Within DFT (r2SCAN), a Zn atom (neighbours O at 1.91, 1.94, 1.96 and 1.98 Å; nearest metal Zn at 2.91 Å; 2.41 Å from the defect) at interstitial H (charge +1; as a hydroxyl; nearest metals Zn at 2.4 Å, Zn at 2.4 Å, Zn at 2.5 Å, Zn at 2.9 Å and Zn at 2.9 Å) in amorphous In-Zn oxide (In:Zn = 1:3) (remark: such values missed their lab check; a learned potential made the glass) is found to have a quadrupole coupling C_Q of ⁶⁷Zn of 7.5 MHz and a field-gradient asymmetry η of 0.38.
A Si atom (in H5Si2; bonded to 2 H and Si, and to O of the surface) of reacted Si2H6 (split into H5Si2 (on O) and H (on Si)) on dehydrated a-SiO<sub>2</sub> (strained, exposed Si sites, 1.4 free OH nm⁻²) (coverage = 0.69/nm2) was studied in HSE06 ΔSCF on r2SCAN+rVV10 geometries (remark: not checked against measurements; one small patch, and a learned potential made the glass; the surface is metastable, as it has a lower form; other products may be lower), where its core-level Si 2p3/2 binding-energy shift (relative to Si bonded to 3 H and Si in gaseous Si2H6) equals 0.11 eV.